DFT results

Compound & System & Theory & Remark & Core-level C 1s binding energy (from the vacuum level of the adsorbate-free surface, calibrated to one measured line) [eV] \\
\hline
dehydrated a-SiO$_{2}$ surface carrying free OH groups (1.4 per nm²) alongside strained, exposed Si atoms & C atom (in C6H10; bonded to 2 C, and to O of the surface) of reacted 3-hexyne (inserted into a surface Si-O bond), adsorbed at a surface density of 0.69 × 10¹⁴ per cm² & HSE06 ΔSCF on r²SCAN+rVV10 geometries & its lab check passed, but had no case like this; one small patch, and a learned potential made the glass; the surface is metastable, as it has a lower form; other products may be lower & 292.04 \\